Relaxed structures from a DFT study of interstitial H at the perfect 60° dislocation in Si (Fd-3m)

They can include metastable forms and reference structures, such as a clean host or a free molecule. Learned potentials proposed many of the starting structures, and made any amorphous part.

The defect in the dipole's cell (HSi576, net moment 1 μB), relaxed in r2SCAN:
577
Lattice="18.2425 -18.9558 -1.0481 21.6862 18.9558 0.6063 0 0 15.3992" pbc="T T T"
Si 23.847 -0.402 -0.163
Si 17.625 -2.762 -0.06
Si 25.983 0.47 -0.132
Si 19.824 -16.201 0.007
Si 22.109 -15.402 0.021
Si 15.476 -3.598 0.007
Si 22.104 -3.56 -0.03
Si 24.314 -2.743 -0.006
Si 15.472 -15.434 0.06
Si 15.634 -13.082 0.131
Si 22.274 -13.034 0.07
Si 17.841 -12.252 0.086
Si 24.548 -12.271 0.112
Si 17.89 -9.892 0.105
Si 24.593 -9.877 0.109
Si 20.1 -9.086 0.082
Si 13.5 -6.834 0.143
Si 20.048 -6.723 0.052
Si 26.839 -6.651 0.126
Si 15.641 -5.951 0.086
Si 22.259 -5.926 0.051
Si 11.299 -3.18 0.142
Si 13.541 -9.152 0.172
Si 26.849 -9.076 0.169
Si 29.09 -5.76 0.191
Si 29.079 -3.309 0.15
Si 11.343 -9.885 0.338
Si 10.893 -0.931 0.33
Si 31.508 -2.63 0.367
Si 9.129 -6.144 0.479
Si 38.801 -0.426 0.513
Si 32.117 -0.302 0.487
Si 34.439 0.409 0.51
Si 6.914 -6.787 0.598
Si 9.144 -3.858 0.585
Si 34.933 2.736 0.719
Si 4.992 -2.747 0.753
Si 30.823 3.836 0.898
Si 33.03 6.765 0.877
Si 5.437 -0.411 0.966
Si 7.711 0.31 1.037
Si 1.15 0.412 0.972
Si 30.817 6.122 1.003
Si 8.401 2.62 1.133
Si 28.601 9.863 1.132
Si 28.703 3.054 1.257
Si 10.843 3.291 1.341
Si 10.842 5.745 1.296
Si 26.461 6.777 1.293
Si 13.088 9.064 1.316
Si 26.411 9.105 1.282
Si 24.305 13.064 1.342
Si 17.679 5.913 1.431
Si 24.304 5.933 1.385
Si 13.095 6.637 1.36
Si 19.891 6.708 1.425
Si 19.839 9.072 1.397
Si 15.344 9.865 1.374
Si 22.051 9.875 1.37
Si 22.099 12.235 1.391
Si 15.391 12.261 1.374
Si 17.666 13.021 1.412
Si 24.46 15.416 1.415
Si 15.623 2.726 1.495
Si 22.312 2.744 1.534
Si 17.831 3.547 1.512
Si 24.462 3.583 1.471
Si 17.832 15.39 1.463
Si 20.119 16.187 1.474
Si 29.123 0.829 1.584
Si 13.974 -0.457 1.675
Si 20.535 -0.415 1.728
Si 16.113 0.388 1.664
Si 22.71 0.401 1.737
Si 27.186 -0.338 1.813
Si 18.755 -15.401 1.941
Si 18.754 -3.568 1.882
Si 14.376 -2.808 1.927
Si 20.938 -2.762 1.872
Si 16.517 -16.238 1.962
Si 18.928 -13.041 2
Si 21.167 -12.24 1.996
Si 21.218 -9.873 2.006
Si 16.798 -9.096 2.036
Si 23.455 -9.084 2.024
Si 16.738 -6.743 2.012
Si 23.416 -6.706 1.989
Si 18.922 -5.928 1.969
Si 25.65 -5.894 2.029
Si 12.364 -3.908 2.046
Si 25.533 -3.513 1.954
Si 27.777 -2.645 2.024
Si 14.585 -12.257 2.067
Si 14.615 -9.922 2.094
Si 27.975 -9.92 2.113
Si 30.229 -6.617 2.141
Si 12.436 -6.19 2.121
Si 32.519 -5.877 2.248
Si 10.239 -9.165 2.301
Si 32.638 -3.49 2.287
Si 34.986 -2.758 2.347
Si 10.23 -6.865 2.364
Si 35.48 -0.424 2.421
Si 37.759 0.381 2.445
Si 31.263 0.701 2.445
Si 5.866 -5.965 2.545
Si 8.125 -2.952 2.545
Si 5.939 -3.638 2.645
Si 33.982 3.623 2.677
Si 10.846 -0.898 2.775
Si 31.782 2.959 2.782
Si 34.068 5.951 2.775
Si 2.193 -0.398 2.896
Si 4.481 0.406 2.935
Si 8.568 -0.67 2.957
Si 4.955 2.743 2.993
Si 29.719 6.827 2.97
Si 29.699 9.129 3.03
Si 7.301 3.466 3.06
Si 7.421 5.857 3.093
Si 27.563 6.016 3.207
Si 9.71 6.6 3.198
Si 11.964 9.904 3.224
Si 25.319 9.917 3.202
Si 25.35 12.248 3.246
Si 12.149 2.626 3.321
Si 27.673 3.681 3.286
Si 14.286 5.879 3.305
Si 16.521 6.693 3.342
Si 23.197 6.726 3.308
Si 16.483 9.073 3.308
Si 23.141 9.079 3.286
Si 18.722 9.86 3.321
Si 18.775 12.228 3.333
Si 21.016 13.028 3.327
Si 25.573 2.782 3.402
Si 14.395 3.496 3.383
Si 21.177 3.556 3.439
Si 21.012 5.915 3.354
Si 21.192 15.388 3.387
Si 23.435 16.221 3.366
Si 12.688 0.306 3.502
Si 18.993 2.748 3.458
Si 17.22 -0.423 3.632
Si 19.384 0.401 3.624
Si 23.902 -0.4 3.694
Si 26.066 0.468 3.712
Si 22.104 -3.558 3.82
Si 17.634 -2.766 3.797
Si 24.318 -2.745 3.847
Si 19.822 -16.198 3.856
Si 15.481 -15.431 3.904
Si 22.105 -15.395 3.869
Si 22.273 -13.029 3.919
Si 17.845 -12.251 3.935
Si 20.102 -9.086 3.93
Si 20.049 -6.721 3.899
Si 15.641 -5.956 3.942
Si 22.261 -5.925 3.9
Si 15.488 -3.601 3.852
Si 11.221 -2.999 3.855
Si 15.637 -13.076 3.972
Si 24.546 -12.266 3.959
Si 17.89 -9.891 3.954
Si 24.593 -9.874 3.958
Si 26.85 -9.076 4.019
Si 13.513 -6.871 4.048
Si 26.841 -6.651 3.977
Si 29.094 -5.765 4.042
Si 29.087 -3.316 4.002
Si 13.547 -9.181 4.052
Si 11.341 -9.902 4.194
Si 31.524 -2.651 4.212
Si 9.137 -6.097 4.316
Si 32.16 -0.337 4.312
Si 6.923 -6.756 4.439
Si 9.136 -3.798 4.409
Si 38.802 -0.43 4.358
Si 34.465 0.403 4.359
Si 5.016 -2.748 4.617
Si 34.944 2.737 4.568
Si 33.021 6.746 4.735
Si 1.132 0.416 4.812
Si 30.809 3.796 4.774
Si 5.538 -0.423 4.856
Si 30.806 6.092 4.86
Si 7.881 0.29 4.975
Si 8.434 2.626 4.993
Si 28.602 9.892 4.975
Si 26.435 6.841 5.097
Si 26.401 9.155 5.106
Si 10.858 3.299 5.2
Si 10.849 5.75 5.151
Si 24.302 5.938 5.227
Si 13.1 6.638 5.212
Si 13.09 9.064 5.169
Si 19.838 9.072 5.246
Si 15.347 9.862 5.226
Si 22.051 9.877 5.218
Si 22.1 12.237 5.242
Si 15.394 12.255 5.227
Si 24.31 13.062 5.194
Si 15.61 2.727 5.34
Si 28.723 2.963 5.266
Si 24.457 3.582 5.313
Si 17.674 5.91 5.28
Si 19.887 6.707 5.275
Si 17.668 13.017 5.262
Si 17.836 15.383 5.312
Si 24.475 15.416 5.273
Si 20.119 16.184 5.321
Si 22.306 2.752 5.374
Si 17.824 3.542 5.361
Si 13.84 -0.502 5.497
Si 16.005 0.378 5.497
Si 20.542 -0.415 5.563
Si 22.704 0.408 5.559
Si 18.759 -3.571 5.735
Si 20.941 -2.761 5.723
Si 27.246 -0.324 5.692
Si 16.521 -16.233 5.813
Si 18.76 -15.402 5.795
Si 21.169 -12.24 5.848
Si 23.416 -6.705 5.84
Si 18.93 -5.93 5.82
Si 12.292 -3.737 5.809
Si 25.539 -3.509 5.804
Si 14.378 -2.81 5.764
Si 18.93 -13.041 5.851
Si 14.6 -12.273 5.921
Si 21.218 -9.872 5.857
Si 16.803 -9.094 5.887
Si 23.456 -9.085 5.875
Si 16.747 -6.74 5.863
Si 12.388 -6.062 5.937
Si 25.651 -5.891 5.881
Si 27.786 -2.64 5.873
Si 14.632 -9.948 5.953
Si 27.976 -9.915 5.964
Si 30.232 -6.613 5.995
Si 10.242 -9.142 6.141
Si 32.524 -5.877 6.1
Si 32.65 -3.49 6.143
Si 10.222 -6.84 6.203
Si 34.998 -2.76 6.197
Si 35.507 -0.429 6.272
Si 37.78 0.383 6.297
Si 31.388 0.659 6.263
Si 5.883 -5.955 6.401
Si 8.187 -2.949 6.418
Si 29.101 0.88 6.392
Si 5.983 -3.626 6.509
Si 34.012 3.628 6.533
Si 31.825 2.946 6.633
Si 34.08 5.954 6.628
Si 2.169 -0.398 6.724
Si 4.438 0.416 6.744
Si 4.952 2.747 6.834
Si 29.71 6.857 6.806
Si 8.77 -0.725 6.915
Si 7.3 3.48 6.9
Si 7.42 5.867 6.939
Si 29.702 9.155 6.869
Si 27.506 6.17 7.028
Si 9.709 6.606 7.047
Si 27.577 3.885 7.066
Si 23.144 9.084 7.134
Si 11.965 9.908 7.075
Si 25.324 9.919 7.057
Si 25.362 12.253 7.1
Si 12.153 2.595 7.181
Si 25.563 2.794 7.244
Si 14.394 3.486 7.237
Si 14.284 5.872 7.159
Si 21.013 5.917 7.203
Si 16.519 6.689 7.194
Si 23.199 6.729 7.154
Si 16.482 9.07 7.16
Si 18.722 9.857 7.172
Si 18.773 12.225 7.185
Si 21.012 13.025 7.177
Si 21.184 15.385 7.236
Si 23.422 16.219 7.21
Si 18.992 2.749 7.304
Si 21.175 3.557 7.285
Si 17.209 -0.42 7.445
Si 12.754 0.281 7.427
Si 23.825 -0.399 7.521
Si 19.381 0.4 7.451
Si 25.967 0.447 7.519
Si 17.624 -2.761 7.639
Si 19.829 -16.202 7.71
Si 22.112 -15.402 7.722
Si 15.476 -3.596 7.707
Si 22.105 -3.558 7.669
Si 24.314 -2.736 7.692
Si 15.493 -15.43 7.763
Si 15.643 -13.079 7.831
Si 22.276 -13.033 7.771
Si 24.55 -12.269 7.812
Si 17.848 -12.249 7.786
Si 17.892 -9.889 7.805
Si 24.596 -9.874 7.81
Si 20.103 -9.084 7.782
Si 13.501 -6.83 7.843
Si 20.049 -6.721 7.751
Si 26.845 -6.645 7.828
Si 15.642 -5.949 7.786
Si 22.261 -5.924 7.751
Si 11.3 -3.176 7.841
Si 13.544 -9.147 7.871
Si 26.852 -9.071 7.87
Si 29.098 -5.752 7.894
Si 29.098 -3.297 7.854
Si 11.345 -9.875 8.037
Si 10.893 -0.928 8.031
Si 31.546 -2.627 8.061
Si 9.129 -6.138 8.178
Si 38.813 -0.429 8.221
Si 32.253 -0.322 8.17
Si 34.525 0.398 8.221
Si 6.914 -6.777 8.297
Si 9.145 -3.854 8.285
Si 34.963 2.735 8.423
Si 4.991 -2.748 8.453
Si 30.807 3.856 8.582
Si 33.031 6.776 8.574
Si 5.434 -0.412 8.667
Si 7.709 0.31 8.737
Si 1.158 0.409 8.676
Si 30.815 6.141 8.69
Si 29.069 0.916 8.843
Si 8.4 2.62 8.832
Si 28.596 9.875 8.829
Si 28.648 3.169 8.964
Si 10.843 3.291 9.042
Si 10.843 5.745 8.997
Si 26.421 6.851 8.983
Si 13.089 9.064 9.02
Si 26.391 9.159 8.978
Si 24.306 13.061 9.043
Si 17.679 5.914 9.131
Si 24.292 5.938 9.08
Si 13.096 6.637 9.061
Si 19.892 6.709 9.125
Si 19.84 9.073 9.097
Si 15.347 9.862 9.078
Si 22.052 9.876 9.068
Si 22.098 12.236 9.091
Si 15.394 12.257 9.083
Si 17.669 13.018 9.115
Si 24.459 15.414 9.115
Si 15.624 2.727 9.194
Si 22.297 2.751 9.225
Si 17.832 3.548 9.212
Si 24.446 3.584 9.157
Si 17.838 15.385 9.169
Si 20.124 16.185 9.177
Si 13.975 -0.456 9.376
Si 20.52 -0.415 9.419
Si 16.113 0.39 9.366
Si 22.688 0.408 9.418
Si 27.196 -0.277 9.473
Si 18.762 -15.399 9.645
Si 18.753 -3.568 9.58
Si 25.546 -3.49 9.65
Si 14.377 -2.806 9.627
Si 20.936 -2.76 9.569
Si 16.526 -16.237 9.669
Si 18.932 -13.038 9.701
Si 21.17 -12.237 9.696
Si 21.221 -9.868 9.706
Si 16.798 -9.096 9.735
Si 23.459 -9.078 9.724
Si 16.738 -6.743 9.711
Si 23.422 -6.697 9.688
Si 18.921 -5.928 9.668
Si 25.656 -5.877 9.728
Si 12.365 -3.905 9.745
Si 27.787 -2.594 9.713
Si 14.583 -12.258 9.763
Si 14.615 -9.922 9.792
Si 27.976 -9.918 9.814
Si 30.229 -6.609 9.846
Si 12.438 -6.186 9.82
Si 10.24 -9.156 9.999
Si 32.52 -5.869 9.954
Si 32.639 -3.479 9.999
Si 31.2 0.713 9.985
Si 10.232 -6.857 10.063
Si 34.99 -2.758 10.051
Si 35.51 -0.429 10.145
Si 5.866 -5.965 10.248
Si 8.125 -2.952 10.245
Si 37.778 0.381 10.158
Si 5.939 -3.638 10.346
Si 31.768 2.95 10.445
Si 33.972 3.619 10.363
Si 10.846 -0.897 10.476
Si 34.065 5.949 10.467
Si 2.195 -0.401 10.603
Si 4.481 0.405 10.638
Si 8.568 -0.67 10.658
Si 4.956 2.742 10.695
Si 29.717 6.844 10.659
Si 29.7 9.143 10.725
Si 7.301 3.466 10.76
Si 7.422 5.857 10.794
Si 27.594 3.813 10.925
Si 27.528 6.115 10.883
Si 9.71 6.601 10.898
Si 11.964 9.91 10.926
Si 25.316 9.924 10.92
Si 12.151 2.626 11.022
Si 14.288 5.878 11.006
Si 16.523 6.692 11.045
Si 23.195 6.728 11.009
Si 16.485 9.073 11.012
Si 23.14 9.081 10.988
Si 18.725 9.859 11.024
Si 18.776 12.227 11.037
Si 25.348 12.253 10.956
Si 21.017 13.026 11.03
Si 25.547 2.802 11.095
Si 14.397 3.495 11.084
Si 21.176 3.558 11.14
Si 21.011 5.916 11.057
Si 21.192 15.387 11.092
Si 23.436 16.216 11.071
Si 12.688 0.306 11.204
Si 18.993 2.749 11.159
Si 17.224 -0.422 11.334
Si 19.389 0.402 11.327
Si 23.879 -0.39 11.361
Si 26.031 0.481 11.375
Si 22.105 -3.555 11.516
Si 17.636 -2.765 11.497
Si 24.317 -2.734 11.539
Si 19.824 -16.198 11.56
Si 15.471 -15.429 11.601
Si 22.106 -15.394 11.571
Si 22.273 -13.028 11.619
Si 17.843 -12.251 11.634
Si 20.101 -9.085 11.63
Si 20.049 -6.72 11.597
Si 15.643 -5.954 11.641
Si 22.261 -5.922 11.598
Si 15.489 -3.599 11.552
Si 11.221 -2.998 11.555
Si 15.633 -13.075 11.67
Si 24.547 -12.264 11.659
Si 17.89 -9.89 11.653
Si 24.594 -9.871 11.657
Si 26.85 -9.071 11.718
Si 13.515 -6.868 11.747
Si 26.841 -6.644 11.675
Si 29.089 -5.744 11.742
Si 29.08 -3.287 11.698
H 29.352 0.254 11.672
Si 13.549 -9.176 11.75
Si 11.344 -9.894 11.89
Si 31.51 -2.603 11.906
Si 9.138 -6.097 12.017
Si 32.09 -0.26 11.965
Si 34.425 0.414 12.039
Si 6.924 -6.759 12.142
Si 9.136 -3.799 12.11
Si 38.802 -0.43 12.074
Si 5.017 -2.749 12.32
Si 34.931 2.738 12.258
Si 30.814 3.822 12.434
Si 33.027 6.757 12.425
Si 1.133 0.417 12.52
Si 30.814 6.111 12.543
Si 5.539 -0.424 12.559
Si 7.882 0.289 12.675
Si 8.435 2.626 12.693
Si 28.604 9.888 12.679
Si 28.689 3.055 12.796
Si 26.439 6.836 12.827
Si 26.403 9.152 12.825
Si 10.859 3.299 12.9
Si 10.849 5.75 12.851
Si 24.301 5.943 12.931
Si 13.1 6.639 12.911
Si 13.09 9.065 12.868
Si 19.84 9.07 12.949
Si 15.346 9.865 12.928
Si 22.052 9.875 12.922
Si 22.101 12.235 12.945
Si 15.392 12.26 12.931
Si 24.312 13.059 12.906
Si 15.612 2.725 13.042
Si 24.448 3.589 13.016
Si 17.676 5.908 12.983
Si 19.89 6.705 12.979
Si 17.667 13.018 12.965
Si 17.832 15.385 13.019
Si 24.476 15.414 12.979
Si 20.117 16.184 13.026
Si 29.083 0.79 13.051
Si 22.303 2.751 13.078
Si 17.828 3.54 13.064
Si 13.842 -0.503 13.197
Si 16.008 0.377 13.199
Si 20.556 -0.412 13.266
Si 22.723 0.41 13.261
Si 18.761 -3.571 13.435
Si 20.943 -2.761 13.422
Si 27.123 -0.323 13.4
Si 16.507 -16.233 13.512
Si 18.751 -15.403 13.494
Si 21.165 -12.241 13.547
Si 23.413 -6.707 13.538
Si 18.93 -5.93 13.519
Si 12.291 -3.74 13.509
Si 25.531 -3.511 13.5
Si 14.377 -2.812 13.464
Si 18.925 -13.042 13.55
Si 14.59 -12.278 13.619
Si 21.216 -9.873 13.556
Si 16.8 -9.097 13.586
Si 23.454 -9.086 13.574
Si 16.746 -6.742 13.562
Si 12.387 -6.065 13.637
Si 25.646 -5.893 13.578
Si 27.767 -2.626 13.574
Si 14.628 -9.952 13.652
Si 27.976 -9.914 13.662
Si 30.228 -6.607 13.69
Si 10.241 -9.15 13.841
Si 32.516 -5.859 13.797
Si 32.629 -3.463 13.837
Si 10.221 -6.846 13.903
Si 34.981 -2.75 13.897
Si 35.455 -0.413 13.968
Si 37.747 0.386 13.997
Si 31.239 0.7 13.97
Si 5.884 -5.959 14.103
Si 8.187 -2.951 14.119
Si 5.984 -3.629 14.21
Si 33.98 3.617 14.22
Si 31.78 2.956 14.319
Si 34.068 5.945 14.322
Si 2.172 -0.396 14.428
Si 4.441 0.417 14.445
Si 4.954 2.748 14.535
Si 29.721 6.836 14.507
Si 8.771 -0.727 14.615
Si 7.301 3.481 14.6
Si 7.42 5.867 14.638
Si 29.702 9.139 14.571
Si 27.54 6.08 14.726
Si 9.71 6.607 14.746
Si 27.621 3.77 14.75
Si 23.147 9.081 14.839
Si 11.964 9.912 14.772
Si 25.332 9.905 14.776
Si 25.366 12.243 14.81
Si 12.153 2.594 14.881
Si 25.557 2.796 14.947
Si 14.393 3.485 14.937
Si 14.284 5.871 14.858
Si 21.018 5.914 14.908
Si 16.519 6.688 14.894
Si 23.203 6.728 14.862
Si 16.482 9.069 14.859
Si 18.72 9.857 14.873
Si 18.772 12.225 14.885
Si 21.012 13.024 14.878
Si 21.184 15.385 14.937
Si 23.421 16.222 14.911
Si 18.997 2.747 15.009
Si 21.182 3.553 14.994
Si 17.218 -0.42 15.147
Si 12.753 0.279 15.126
Si 19.393 0.399 15.156
